DFT results

DFT-HSE06 run on zircon-type LuVO₄ finished: minimum direct CB1–CB2 splitting near the CBM (HSE06, up to 5 eV) = 0.60 eV
DFT-r2SCAN run on strontium chromium oxide SrCr₁₀O₁₅ [Cmce] finished: K0 = 174 GPa